DFT results

Compound  Case  Theory  Remark  Result
monoclinic hafnium oxide  complex formed by a barium-on-hafnium substitution and a tungsten-on-hafnium substitution (Ba_Hf–W_Hf), charge -1, spin 1/2, about C1 symmetry, nucleus: O with 1 W at 2.11 Å and 3 Hf at 2.17 to 2.36 Å, 2.11 Å from the atom with the most spin  PBEsol on HSE06 geometries  -  isotropic ¹⁷O hyperfine coupling a 0.82 MHz; axial ¹⁷O hyperfine coupling b (A∥ = a + 2b) -6.94 MHz; quadrupole coupling eQVzz/h of ¹⁷O -1.51 MHz; net spin on the atom (in its Voronoi cell) 0.062 electrons
amorphous In-Zn mixed oxide with a molar In-to-Zn ratio of 1:5  Zn atom (bonded to 4 O; to 3 O without the defect; 2.37 Å from the defect) at interstitial H (charge -1; as a hydroxyl; nearest metals Zn at 2.2 Å, Zn at 2.3 Å, Zn at 2.4 Å, Zn at 2.4 Å and Zn at 2.5 Å)  r2SCAN  not checked against measurements; a learned potential made the glass; metals trap two of the electrons, and in HSE06 such forms are almost never as stable as charge +1; includes a lasting rearrangement of the glass; without the cell's charged background, about 0.2 eV higher per unit of positive charge; with the core hole its sign may differ  initial-state Zn 1s binding-energy shift (relative to its element's mean in the defect-free film) 0.06 eV; initial-state Zn 1s binding-energy shift (relative to the same atom without the defect) -0.71 eV
transition state of the gas-phase protolysis SiI(CH3)2(N(CH3)2) + HI → SiI2(CH3)(N(CH3)2) + CH4  singlet-state reaction  ωB97X-D3(BJ)  -  H-C distance (forming bond) 1.20 Å; H-C Mayer bond order (forming bond) 0.59
a-InGaZnO4 (6.9 OH/nm²)  C atom (in C2H5Ga; bonded to 2 H, C and Ga) of the adsorbed product of the step O-H* + O-GaEt2* → (O)2GaEt* + C2H6 (earlier: GaEt3 binds at O-H and loses Et as C2H6), coverage = 0.86/nm2  PBEsol ΔSCF on r²SCAN+rVV10 geometries  not checked against measurements; one small patch, and a learned potential made the glass; the surface is metastable, as it has a lower form; the product may have lower forms  core-level C 1s binding-energy shift (relative to C bonded to 2 H, C and Ga in gaseous GaEt3) -0.77 eV